Simulation summary

crystal, symmetry, system, theory, result
FeB-type manganese monoboride, Pnma, -1% equibiaxial strain in (100), DFT-r2SCAN, lowest Γ-point phonon frequency excluding acoustic modes (imaginary reported as negative) 256.1 cm^-1
trigonal Al₄NAs₂P, P3m1, -, DFT-HSE06, lowest Γ-point phonon frequency excluding acoustic modes (imaginary reported as negative) 58.21 cm^-1
monoclinic Cs₃RbCu₂P₂ (cesium rubidium copper phosphide), Pm, -3.6% equibiaxial strain in (100), DFT-r2SCAN, lowest Γ-point phonon frequency excluding acoustic modes (imaginary reported as negative) 41.34 cm^-1
rhombohedral CsInBr₂ (cesium indium bromide), R3̄m, +1.5% equibiaxial strain in (0001), DFT-r2SCAN, lowest Γ-point phonon frequency excluding acoustic modes (imaginary reported as negative) 19.12 cm^-1; average ε_∞ 3.419; directionally averaged long-wavelength refractive index 1.849; birefringence Δn (n_e − n_o) -0.105
SrYPt2Ga2, P-3m1, -, DFT-HSE06, lowest Γ-point phonon frequency excluding acoustic modes (imaginary reported as negative) 67.79 cm^-1
rhombohedral KNbS₃ (potassium niobium sulfide), R3̄, -, DFT-PBEsol, lowest Γ-point phonon frequency excluding acoustic modes (imaginary reported as negative) 72.54 cm^-1
orthorhombic SrLi₂SiTe₄, I222, -, PET-OMat-S (machine-learned potential), lowest Γ-point phonon frequency excluding acoustic modes (imaginary reported as negative) 42.37 cm^-1
monoclinic MgZnCd₂Te₄ (magnesium zinc cadmium telluride), Cm, "ε_biax = +3% in the (010) plane, all other strains zero", DFT-PBEsol, lowest Γ-point phonon frequency excluding acoustic modes (imaginary reported as negative) 34.30 cm^-1